Simulation summary

[r2SCAN meta-GGA] iridium(IV) sulfide (C2/m, no. 12): ε′(633 nm) = 13, imaginary part of the dielectric function at 633 nm = 8.5
[HSE06 hybrid DFT] La4NiSn3 (Pmm2): theoretical VBM–CBM gap = 0.00 eV